Computed values

| formula | space group | method | computed VBM–CBM gap [eV] |
|---|---|---|---|
| Ag$_{2}$AlInS$_{2}$Te$_{2}$ | C2, no. 5 | r2SCAN | 1.2 |
| KGeBiI$_{6}$ | P312, no. 149 | B1WC | 3.1 |